InZn$_{2}$YMg [I-4m2]; PET-OMat-S (machine-learned potential); shear modulus (Hill average) 16.55 GPa; Young's modulus (Hill average) 45.41 GPa; elastic constant C11 66.20 GPa; elastic constant C12 63.84 GPa; elastic constant C13 43.21 GPa; elastic constant C33 102.2 GPa
TiCr3Al2 [P4/mmm]; PET-OMat-S (machine-learned potential); shear modulus (Hill average) 67.73 GPa; Young's modulus (Hill average) 164.6 GPa; elastic constant C11 158.5 GPa; elastic constant C12 85.46 GPa; elastic constant C13 56.69 GPa; elastic constant C33 155.3 GPa
Zn$_{4}$AgInLa$_{6}$ [I4/mmm]; MACE-MPA-0 (machine-learned potential); shear modulus (Hill average) 21.01 GPa; Young's modulus (Hill average) 54.49 GPa; elastic constant C11 78.21 GPa; elastic constant C12 19.40 GPa; elastic constant C13 36.61 GPa; elastic constant C33 60.81 GPa
MgWCl6 [R-3]; MACE-MPA-0 (machine-learned potential); shear modulus (Hill average) 17.71 GPa; Young's modulus (Hill average) 40.94 GPa; elastic constant C11 36.52 GPa; elastic constant C12 2.73 GPa; elastic constant C13 13.37 GPa; elastic constant C33 55.91 GPa
LuSrBaAsO$_{6}$ [F-43m]; GGA-PBEsol; shear modulus (Hill average) 91.46 GPa; Young's modulus (Hill average) 230.2 GPa; highest zone-centre vibration of the computed cell 765.4 cm⁻¹; Poisson's ratio (Hill average) 0.258; longitudinal speed of sound in a polycrystal 6.206 km/s; transverse speed of sound in a polycrystal 3.543 km/s
Pd$_{2}$Rb$_{3}$CsH$_{8}$ [P-4]; GGA-PBEsol; shear modulus (Hill average) 5.99 GPa; Young's modulus (Hill average) 15.71 GPa; highest zone-centre vibration of the computed cell 1871 cm⁻¹; energy of mixing from Cs2PdH4 and Rb2PdH4 in the P42/mnm structure 2.282 meV/atom; Poisson's ratio (Hill average) 0.310; longitudinal speed of sound in a polycrystal 2.527 km/s
ordered GaAs$_{0.8}$Sb$_{0.2}$ [I-4m2]; GGA-PBEsol; shear modulus (Hill average) 39.69 GPa; Young's modulus (Hill average) 98.85 GPa; elastic constant C11 125.2 GPa; elastic constant C12 22.85 GPa; elastic constant C13 46.07 GPa; elastic constant C33 101.4 GPa
Zn$_{2}$Pt$_{2}$LaBa [P-3m1]; MACE-MPA-0 (machine-learned potential); shear modulus (Hill average) 18.44 GPa; Young's modulus (Hill average) 50.19 GPa; elastic constant C11 97.42 GPa; elastic constant C12 69.47 GPa; elastic constant C13 41.41 GPa; elastic constant C33 67.23 GPa
LaRhGa5 [P4/mmm]; PET-OMAD-S (machine-learned potential); shear modulus (Hill average) 48.49 GPa; Young's modulus (Hill average) 122.4 GPa; elastic constant C11 157.3 GPa; elastic constant C12 36.72 GPa; elastic constant C13 56.14 GPa; elastic constant C33 160.4 GPa
post-perovskite magnesium metagermanate; r²SCAN; shear modulus (Hill average) 74.59 GPa; Young's modulus (Hill average) 198.0 GPa; Poisson's ratio (Hill average) 0.327; longitudinal speed of sound in a polycrystal 7.405 km/s; transverse speed of sound in a polycrystal 3.754 km/s; vs expt.: MgGeO3 (ilmenite structure, R-3): longitudinal speed of sound = 7.97 km/s (polycrystal), transverse speed of sound = 4.21 km/s (polycrystal)
Al$_{2}$Ca$_{3}$Te$_{6}$ [R3]; MACE-MPA-0 (machine-learned potential); shear modulus (Hill average) 9.98 GPa; Young's modulus (Hill average) 24.90 GPa; elastic constant C11 32.45 GPa; elastic constant C12 15.82 GPa; elastic constant C13 6.31 GPa; elastic constant C33 28.55 GPa
YGaSe2 [Pm]; MACE-MPA-0 (machine-learned potential); shear modulus (Hill average) 32.34 GPa; Young's modulus (Hill average) 82.26 GPa; Poisson's ratio (Hill average) 0.272; longitudinal speed of sound in a polycrystal 4.251 km/s; transverse speed of sound in a polycrystal 2.380 km/s; elastic Debye temperature 277.2 K
In$_{2}$Zn$_{2}$SrBa [P-3m1]; PET-OMat-S (machine-learned potential); shear modulus (Hill average) 15.88 GPa; Young's modulus (Hill average) 40.31 GPa; elastic constant C11 64.60 GPa; elastic constant C12 20.97 GPa; elastic constant C13 17.60 GPa; elastic constant C33 33.97 GPa
Mg$_{2}$AuBaSi [I4mm]; PET-OMat-S (machine-learned potential); shear modulus (Hill average) 23.94 GPa; Young's modulus (Hill average) 61.31 GPa; elastic constant C11 83.43 GPa; elastic constant C12 21.39 GPa; elastic constant C13 35.96 GPa; elastic constant C33 65.44 GPa
ZnLaSi [P6$_{3}$/mmc]; PET-OMat-S (machine-learned potential); shear modulus (Hill average) 54.31 GPa; Young's modulus (Hill average) 130.9 GPa; elastic constant C11 156.1 GPa; elastic constant C12 40.19 GPa; elastic constant C13 42.91 GPa; elastic constant C33 109.1 GPa
Al$_{3}$CuIrMo$_{3}$ [P3m1]; GGA-PBEsol; shear modulus (Hill average) 65.26 GPa; Young's modulus (Hill average) 173.8 GPa; elastic constant C11 277.2 GPa; elastic constant C12 129.2 GPa; elastic constant C13 104.3 GPa; elastic constant C33 319.0 GPa
CuNaC$_{2}$ [P4/mmm]; MACE-MPA-0 (machine-learned potential); shear modulus (Hill average) 22.20 GPa; Young's modulus (Hill average) 56.55 GPa; elastic constant C11 42.28 GPa; elastic constant C12 7.39 GPa; elastic constant C13 8.32 GPa; elastic constant C33 398.5 GPa
Hg$_{2}$CdS$_{2}$Se [C2]; PET-OMat-S+D3(BJ) (machine-learned potential); shear modulus (Hill average) 15.75 GPa; Young's modulus (Hill average) 40.38 GPa; Poisson's ratio (Hill average) 0.282; longitudinal speed of sound in a polycrystal 2.618 km/s; transverse speed of sound in a polycrystal 1.442 km/s; elastic Debye temperature 165.9 K
InAu$_{5}$ [P-62m]; PET-MAD-S 1.6 (machine-learned potential); shear modulus (Hill average) 18.98 GPa; Young's modulus (Hill average) 53.78 GPa; elastic constant C11 132.9 GPa; elastic constant C12 99.23 GPa; elastic constant C13 92.23 GPa; elastic constant C33 136.1 GPa
AlGa$_{3}$PSb$_{3}$ [Cm]; PET-OMat-S (machine-learned potential); shear modulus (Hill average) 30.99 GPa; Young's modulus (Hill average) 77.29 GPa; Poisson's ratio (Hill average) 0.247; Vickers hardness (empirical estimate) 4.680 GPa; longitudinal speed of sound in a polycrystal 4.399 km/s; transverse speed of sound in a polycrystal 2.550 km/s
calcite-type indium orthoborate [R-3c]; PET-OMAD-S (machine-learned potential); shear modulus (Hill average) 74.07 GPa; Young's modulus (Hill average) 192.7 GPa; elastic constant C11 319.7 GPa; elastic constant C12 134.3 GPa; elastic constant C13 105.6 GPa; elastic constant C33 185.9 GPa
LiBaP [P4/nmm]; GGA-PBEsol; shear modulus (Hill average) 24.09 GPa; Young's modulus (Hill average) 60.08 GPa; elastic constant C11 78.80 GPa; elastic constant C12 15.14 GPa; elastic constant C13 27.35 GPa; elastic constant C33 59.32 GPa
Rb$_{2}$CsSbF$_{6}$ [R3]; PET-MAD-S 1.6 (machine-learned potential); shear modulus (Hill average) 6.06 GPa; Young's modulus (Hill average) 16.78 GPa; elastic constant C11 41.56 GPa; elastic constant C12 27.32 GPa; elastic constant C13 14.19 GPa; elastic constant C33 31.00 GPa
CdHgZnSe3 [Cc]; GGA-PBEsol (remark: doubtful: differences from other cells or methods may come from unequal k-meshes, smearings or other settings); shear modulus (Hill average) 18.29 GPa; Young's modulus (Hill average) 49.43 GPa; highest zone-centre vibration of the computed cell 212.0 cm⁻¹
CdCa$_{2}$C$_{3}$N$_{6}$ [C2/m]; r²SCAN; shear modulus (Hill average) 19.58 GPa; Young's modulus (Hill average) 54.42 GPa; highest zone-centre vibration of the computed cell 2099 cm⁻¹; energy of mixing from CdCN2 and CaCN2 in the R-3m structure 1.235 meV/atom; Poisson's ratio (Hill average) 0.390; longitudinal speed of sound in a polycrystal 5.939 km/s
In$_{2}$Ag$_{2}$TeSe$_{3}$ [C2]; GGA-PBEsol; shear modulus (Hill average) 14.30 GPa; Young's modulus (Hill average) 39.23 GPa; highest zone-centre vibration of the computed cell 200.0 cm⁻¹; energy of mixing from AgInTe2 and AgInSe2 in the I-42d structure 6.301 meV/atom; Poisson's ratio (Hill average) 0.372; longitudinal speed of sound in a polycrystal 3.455 km/s
AgZnZr [I4mm]; PET-OMAD-S (machine-learned potential); shear modulus (Hill average) 35.16 GPa; Young's modulus (Hill average) 95.01 GPa; elastic constant C11 120.8 GPa; elastic constant C12 97.25 GPa; elastic constant C13 96.33 GPa; elastic constant C33 137.5 GPa
Pt$_{3}$Ni$_{3}$Cr$_{2}$ [Fmmm]; MACE-MPA-0 (machine-learned potential); shear modulus (Hill average) 104.3 GPa; Young's modulus (Hill average) 266.7 GPa; highest zone-centre vibration of the computed cell 245.2 cm⁻¹; energy of mixing from CrPt3 and CrNi3 in the Pm-3m structure -31.77 meV/atom; Poisson's ratio (Hill average) 0.279; longitudinal speed of sound in a polycrystal 5.033 km/s
Al$_{3}$Ag$_{2}$CuO$_{6}$ [C2/m]; GGA-PBEsol; shear modulus (Hill average) 70.33 GPa; Young's modulus (Hill average) 185.9 GPa; highest zone-centre vibration of the computed cell 716.9 cm⁻¹; energy of mixing from CuAlO2 and AgAlO2 in the R-3m structure 12.30 meV/atom; Poisson's ratio (Hill average) 0.322; longitudinal speed of sound in a polycrystal 6.705 km/s
Hg2Zn3SSe4 [R3m]; GGA-PBEsol; shear modulus (Hill average) 21.06 GPa; Young's modulus (Hill average) 56.57 GPa; elastic constant C11 91.17 GPa; elastic constant C12 43.66 GPa; elastic constant C13 41.05 GPa; elastic constant C33 108.8 GPa
Hg$_{3}$CdMgS$_{5}$ [R3m]; PET-MAD-S 1.6 (machine-learned potential); shear modulus (Hill average) 13.76 GPa; Young's modulus (Hill average) 38.16 GPa; elastic constant C11 79.62 GPa; elastic constant C12 47.36 GPa; elastic constant C13 41.34 GPa; elastic constant C33 84.35 GPa
AgLi$_{2}$PS$_{4}$ [I-42m]; MACE-MPA-0 (machine-learned potential); shear modulus (Hill average) 12.89 GPa; Young's modulus (Hill average) 34.10 GPa; elastic constant C11 54.90 GPa; elastic constant C12 31.96 GPa; elastic constant C13 24.61 GPa; elastic constant C33 32.60 GPa